Simulation summary

1. LiPb in P-6m2: PET-MAD-S 1.6 (machine-learned potential) lowest ω_opt(Γ) (< 0 if imaginary) 167.1 cm⁻¹
2. manganese selenide in #194: GGA-PBEsol lowest ω_opt(Γ) (< 0 if imaginary) 97.31 cm⁻¹
3. Al4N2AsSb in P-42m: GGA-PBEsol lowest ω_opt(Γ) (< 0 if imaginary) 108.9 cm⁻¹
4. NaSi2N3 in #36, uniaxial strain ∥ [010]: -2.4%, transverse dimensions constant: GGA-PBEsol lowest ω_opt(Γ) (< 0 if imaginary) 204.2 cm⁻¹, ε_∞ (isotropic average) 4.178, directionally averaged long-wavelength refractive index 2.044
5. TiBi2PbO6 in #146, +2% equibiaxial strain in (0001): GGA-PBEsol lowest ω_opt(Γ) (< 0 if imaginary) 77.20 cm⁻¹, ε_∞ (isotropic average) 7.736, directionally averaged long-wavelength refractive index 2.781, birefringence (n_e − n_o) -0.241
6. SrSnO3 in Imma, -3% biaxial strain in the (001) plane: GGA-PBEsol lowest ω_opt(Γ) (< 0 if imaginary) 98.96 cm⁻¹, ε_∞ (isotropic average) 4.329, directionally averaged long-wavelength refractive index 2.081
7. ZrHfS4 in #164: PBE+D3(BJ) lowest ω_opt(Γ) (< 0 if imaginary) 29.57 cm⁻¹, ε_∞ (isotropic average) 9.611
8. L12 Rh3Ti: PET-OMat-S (machine-learned potential) lowest ω_opt(Γ) (< 0 if imaginary) 161.5 cm⁻¹